First-principles data

La2NBr2F (Ibam), N vacancy
functional: r2SCAN with HSE06 band edges
remark: further charges may be stable
ZPL energy for electron capture by the +3 charge state: 2.33 eV
lattice reorganization energy λ (e⁻ capture, initial q = +3): 0.85 eV
average phonon energy for electron capture in charge state +3: 32 meV
lower limit of the Huang-Rhys parameter for electron capture at q = +3: 26.2
classical barrier for electron capture by multiphonon emission at a center of charge +3: 0.65 eV
luminescence band maximum for radiative capture of an electron by the defect with charge +3: 1.48 eV

Ra₂In₂O₅ (Ima2), N substituting for O, Wyckoff position 4b at (0.25, 0.65, 0.34)
functional: r2SCAN with HSE06 band edges
zero-phonon line for hole capture in charge state -1: 1.67 eV
Franck-Condon shift dFC for capture of a hole by a center of charge -1: 0.67 eV
mean phonon energy Eph for capture of a hole by the -1 charge state: 46 meV
Huang–Rhys factor S (lower bound, hole capture, q = -1): 14.6
classical hole capture barrier (q = -1): 0.38 eV
emission maximum assuming radiative hole capture by a center of charge -1: 1.01 eV

CuMg₂GaSe₄ (I-42m), H interstitial
functional: r2SCAN with HSE06 band edges
remark: further charges may be stable
zero-phonon line for hole capture in charge state -1: 1.25 eV
Franck-Condon shift dFC for capture of a hole by a center of charge -1: 0.37 eV
mean phonon energy Eph for capture of a hole by the -1 charge state: 33 meV
classical hole capture barrier (q = -1): 0.52 eV
emission maximum assuming radiative hole capture by a center of charge -1: 0.88 eV
FWHM at 300 K of the luminescence from hole capture by a centre of charge -1: 0.35 eV

fluorite-type BaF₂, vacancy on the Ba sublattice
functional: r2SCAN with HSE06 band edges
remark: further charges may be stable
ZPL energy for electron capture by the -1 charge state: 5.78 eV
lattice reorganization energy λ (e⁻ capture, initial q = -1): 3.46 eV
average phonon energy for electron capture in charge state -1: 32 meV
lower limit of the Huang-Rhys parameter for electron capture at q = -1: 109.0
classical barrier for electron capture by multiphonon emission at a center of charge -1: 0.39 eV
luminescence band maximum for radiative capture of an electron by the defect with charge -1: 2.32 eV

anorpiment (As₂S₃), Se substituting for As, 2i site at (0.06, 0.14, 0.33)
functional: r2SCAN+rVV10 with HSE06 band edges
ZPL energy for electron capture by the 0 charge state: 1.40 eV
lattice reorganization energy λ (e⁻ capture, initial q = 0): 0.61 eV
average phonon energy for electron capture in charge state 0: 22 meV
classical barrier for electron capture by multiphonon emission at a center of charge 0: 0.25 eV
luminescence band maximum for radiative capture of an electron by the defect with charge 0: 0.79 eV
300 K emission peak width (FWHM) for capture of a CBM electron by the 0 charge state: 0.43 eV

Hg₃BeTe₄ (I-42m), vacancy on the Te sublattice
functional: r2SCAN+rVV10 with HSE06 band edges
remark: further charges may be stable
zero-phonon line for hole capture in charge state -2: 0.44 eV
Franck-Condon shift dFC for capture of a hole by a center of charge -2: 0.15 eV
emission maximum assuming radiative hole capture by a center of charge -2: 0.30 eV
FWHM at 300 K of the luminescence from hole capture by a centre of charge -2: 0.21 eV

Cu₂Al₂Se₃S (C2), N substituting for S
functional: r2SCAN with HSE06 band edges
remark: further charges may be stable
ZPL energy for electron capture by the 0 charge state: 1.90 eV
lattice reorganization energy λ (e⁻ capture, initial q = 0): 0.14 eV
luminescence band maximum for radiative capture of an electron by the defect with charge 0: 1.76 eV
300 K emission peak width (FWHM) for capture of a CBM electron by the 0 charge state: 0.20 eV

alpha-MoO3 (Pnma), O vacancy, site 4c at 0.23 0.25 0.03
functional: DD-RSH-CAM
remark: further charges may be stable
zero-phonon line for hole capture in charge state +1: 2.57 eV
Franck-Condon shift dFC for capture of a hole by a center of charge +1: 0.73 eV
mean phonon energy Eph for capture of a hole by the +1 charge state: 99 meV
Huang–Rhys factor S (lower bound, hole capture, q = +1): 7.4
classical hole capture barrier (q = +1): 1.16 eV
emission maximum assuming radiative hole capture by a center of charge +1: 1.84 eV